Computed values

compound; space group; case; method; remark; result
clean (100) surface of TiN; -; inhibitor layer of butanethiol (bound by BuSH → C4H9S* + ½ H2), slab cell with a surface area of 1.78 nm²; rev-vdW-DF2//r2SCAN+rVV10; "r2SCAN+rVV10 missed its lab check on layers' densities and losses; its electronic state is in doubt"; maximum coverage before sites run out or added molecules gain over 0.7 eV less than the first 5.6 molecules per nm²
InGaZnO₄ in the amorphous phase; -; "Ga atom (bonded to 4 O; 2.66 Å from the defect) at interstitial H (charge +1; as a hydroxyl; nearest metals In at 2.4 Å, Zn at 2.5 Å, Zn at 2.6 Å, In at 2.6 Å and Ga at 2.7 Å)"; HSE06 on r2SCAN geometries; "such values missed their lab check; a learned potential made the glass"; ⁷¹Ga QCC (C_Q) -11.0 MHz
hexagonal Rh₃YB₂; P6/mmm, hexagonal; cell and coordinates from the r²SCAN meta-GGA; r2SCAN + Boltzmann transport with a constant mean free path; "this method missed its lab check; the bands' parts of the mean Hall coefficient nearly cancel, so unequal scattering could change even its sign; so anisotropic that a polycrystal's value can lie far from the mean"; "Hall carrier concentration n_H at 295 K (from the magnitude of the mean R_H) 6.56 ×10²² cm⁻³; ratio of Hall mobility to mean free path (in nm) at 295 K 0.763 cm²/Vs"
zinc-blende AlAs; F-43m; interstitial Mo; DD-RSH-CAM; "a lower state may be missing; this method missed its lab check on levels"; full width at half maximum of the emission band at room temperature for hole capture at charge 0 0.26 eV